First-principles data

| Formula | Case | Method | Remark | Result |
|---|---|---|---|---|
| thermal ALD of Ni2Si on Ni-terminated δ-Ni2Si(100) (axes b < a < c) from NiCp(NO), then Si3H8 | doses: 10 Pa for 2 s then 100 Pa for 10 s, with 5 s purges | a mean-field microkinetic model on r2SCAN+rVV10//rev-vdW-DF2 (worse than guessing on published processes) | this model missed its lab check; the precursor already loosens a ligand as it lands; the model has no sink for the precursor's carbon, so any that stays limits growth; saturation is unsure, as dense layers rebuild the surface; no growth of Ni2Si, with solid SiC favoured; that may be false, as this functional puts deposition too far uphill; a gap in growth may be false, as a full layer can jam in the model | net Ni GPC at 400 °C 0.00 atoms/nm²; net Si GPC at 400 °C 0.00 atoms/nm² |
| thermal ALD of NiSi on Ni/Si-terminated NiSi(111) from Ni(iPr-dad)2, then SiH2I2 | doses: 10 Pa for 2 s then 100 Pa for 10 s, with 5 s purges, iPr-dad: 1,4-diisopropyl-1,4-diazabutadiene | a mean-field microkinetic model on r2SCAN+rVV10//rev-vdW-DF2 (worse than guessing on published processes) | this model missed its lab check; growth from the precursor alone may be false; the model has no sink for the precursor's carbon, so any that stays limits growth; some by-products' volatility is assumed; no growth of NiSi, with solid Si3N4 favoured; that may be false, as this functional puts deposition too far uphill | net Ni GPC at 200 °C 0.00 atoms/nm²; net Si GPC at 200 °C 0.00 atoms/nm²; net Ni GPC at 300 °C 0.00 atoms/nm²; net Si GPC at 300 °C 0.00 atoms/nm² |